First-principles data

Q: What does HSE06@PBE give for BaSrHf2O6 in P4/mmm (at 9 GPa)?
A: The calculated electronic band gap is 5.53 eV.